First-principles data

[r2SCAN] V3Cu [Cmmm]: plasma energy (a) = 5.7 eV, plasma energy (b) = 5.5 eV, plasma energy (c) = 4.5 eV